r2SCAN and HSE06 predicts that triclinic CuVF₆ (P1̄, #2) has a static k value of 7.